First-principles data

## InGa3S4 (30-2) [No. 11]
r²SCAN+rVV10 results
remark: perhaps lowered by a distortion
γ_surf: 0.43 J m⁻²